Simulation summary

We ran DD-RSH-CAM on interstitial Ag in zinc-blende AlP (F-43m) and found that its shortest Ag–P separation, defect charge +1 is 2.46 angstrom.
When the H-decorated Ge dangling-bond defect (two Ge-Ge back bonds, one Ge-O back bond) close to the Ge(001)-GeO2 interface (distance from interface 1 into the Ge: 0.8 Å) is calculated with r2SCAN (remark: one site in one model; a lower structure may be missing; not checked against measurements), the passivation reaction energy referenced to molecular H2 (EF at Ge mid-gap, negative = exothermic) is -0.56 eV.
We ran rev-vdW-DF2 on SiHI2 adsorbate on tetragonal MoSi2(112) (Si termination) precovered with PF3 at 4.0 nm⁻² (supercell area of 1.24 nm²) (remark: the layer rearranges into a lower form than its reference; an adsorbed state may be short-lived; the layer has a lower arrangement that the search missed; the search may have missed a lower arrangement of the layer) and found that its shortest bond from adsorbate Si to surface Si is 2.37 angstrom, its longest I-Si bond length in the adsorbate is 2.53 angstrom and its Si-H bond length of the adsorbed species is 1.50 angstrom.
When silver substituting for silicon in zincblende SiGe (an ordered alloy, charge +1, spin 1, about Cs symmetry, nucleus: Ge with 3 Si at 2.38 to 2.39 Å and 1 Ag at 2.52 Å, with the most spin) is calculated with HSE06, the spin-up minus spin-down electron count in the atom's Voronoi cell is 0.287 electrons, the s-orbital spin population in the atom's PAW sphere is 0.016 electrons, the integrated p spin density inside the atomic PAW sphere is 0.155 electrons and the integrated d spin density inside the atomic PAW sphere is 0.003 electrons.
We ran rev-vdW-DF2 on the band of the bend of NH bonded to three Al (the 2nd highest in wavenumber of 3 such; one mode per cell) at the reacting site after the step N-H* + N-Hf(NH2)3* → (N)2Hf(NH2)2* + NH3 (earlier: HfCl4 binds at N-H and loses Cl as HCl, then NH3 replaces the grafted group's Cl with NH2, releasing HCl (three times)) on AlN(10-10) passivated with one NH2 group on every outermost Al and one H atom on every outermost N (0.9 nm² surface cell) (remark: not checked against measurements; the product may have lower forms) and found that its out-of-plane IR intensity per cell is 0.0 km/mol.
We ran r²SCAN with half a core hole on an O atom (neighbours Ga at 1.85 Å (which has 4 O), Ga at 1.90 Å (4 O), Ga at 1.94 Å (3 O); 2.88 Å from the defect) at an O vacancy (charge 0; the missing O was bonded to 2 Ga and 1 Zn; nearest metals Ga at 1.6 Å, Ga at 1.7 Å, Zn at 2.6 Å, Ga at 3.0 Å and Ga at 3.3 Å) in amorphous gallium zinc oxide with an atomic Ga:Zn ratio of 5:1 (remark: such values missed their lab check; a learned potential made the glass) and found that its shift in the O K-edge absorption threshold with respect to the same atom without the defect is -0.39 eV and its defect-induced shift of the same atom's O K-edge absorption centroid is -0.03 eV.
When a surface Rh atom (bonded to 9 Rh, and to Cl and Ga of the adsorbate; 0.1 Å above the adsorbate-free surface's top heavy atom) beside reacted GaCl3 (split into ClGa (on Rh) and 2 × Cl (on Rh)) on clean (111) surface of rhodium (areal coverage of 1.01 per square nanometer) is calculated with r²SCAN+rVV10 (remark: other products may be lower), the lower end of the Rh–Rh bond-length range is 2.68 angstrom, the maximum bond distance r_max(Rh–Rh) is 2.75 angstrom, the Rh–Cl(ads) bond length is 2.42 angstrom and the Rh–Ga(ads) bond length is 2.58 angstrom.
When the reaction Ru(EtCp)* → Ru* + (EtCp)* on Al/Ru-terminated RuAl(110) is calculated with rev-vdW-DF2 (remark: this method puts whole depositions too far uphill), the reaction energy with each species adsorbed separately is 0.93 eV.
When MoO2Cl2 on the pristine TiO2-terminated (001) surface of tetragonal SrTiO3 (0.83 intact molecules per nm²) is calculated with r²SCAN+rVV10 (remark: the real surface's reconstruction is left out; at best metastable, as a reacted form is lower in r2SCAN+rVV10), the shortest Cl-Ti bond length between adsorbate and surface is 2.43 angstrom, the shortest O-Ti bond length between adsorbate and surface is 2.00 angstrom, the shortest Mo-O bond length between adsorbate and surface is 1.86 angstrom, the largest change in Mo-Cl bond length on adsorption is 0.330 angstrom and the largest change in Mo-O bond length on adsorption is 0.098 angstrom.
We ran HSE06 ΔSCF on r²SCAN+rVV10 geometries on an N atom (bonded to 2 C and Mo; accepting an H bond from O) of intact adsorbed Mo(NMe2)4 on amorphous HfO2 surface at a coverage of 6.7 OH per nm² (areal coverage of 0.84 per square nanometer) (remark: not checked against measurements; one small patch, and a learned potential made the glass; a lower magnetic state wasn't used; at best metastable, as a reacted form is lower) and found that its N 1s chemical shift of binding energy relative to N bonded to 2 C and Mo in free-molecule Mo(NMe2)4 is -0.88 eV.
When N on O's site next to Na on Zn's site in wurtzite ZnO (P63mc) (charge -1, C3v symmetry, local vibrational mode: the highest of 2, 2-fold degenerate) is calculated with r2SCAN, the fractional contribution of the defect's nitrogen atom to the kinetic energy of the mode is 0.83, the maximum kinetic energy distribution (KED) fraction among the 3 zinc atoms 1.92 Å from the defect's nitrogen is 0.03, the fraction of the mode's kinetic energy on a Zn atom 1.92 Å from the defect's N atom (2nd largest fraction among 3 such atoms) is 0.03 and the fraction of the mode's kinetic energy on a Zn atom 1.92 Å from the defect's N atom (3rd largest fraction among 3 such atoms) is 0.03.
When F at a vacancy trap on the N sublattice of orthorhombic MoN (Pnma) (F with 6 Mo and 2 N neighbors) is calculated with r2SCAN (remark: rough, from a coarse k-mesh), the defect relaxation volume is 5.0 Å3.